| Crystal | Symmetry | System | Method | Vacancy-induced Δμ_tot [μ_B] |
|---|---|---|---|---|
| ordered ZnTe₀.₇₅Se₀.₂₅ | #215 | neutral Zn vacancy (VZn) | r2SCAN+rVV10 | 0.58 |
| Sr2Mg(BO3)2 | C2/m | neutral O vacancy | r²SCAN | 0.00 |